Calculated properties

Crystal & Space group & Theory & Result \\
\hline
GaI & I4/mmm & r²SCAN+rVV10 & average partial charge on gallium by Bader partitioning 0.53 e; average partial charge on iodine by Bader partitioning -0.53 e \\
C2H7NS & Cc & r²SCAN+rVV10 & average partial charge on carbon by Bader partitioning 0.12 e; average partial charge on hydrogen by Bader partitioning 0.22 e; average partial charge on nitrogen by Bader partitioning -1.17 e; average partial charge on sulfur by Bader partitioning -0.61 e \\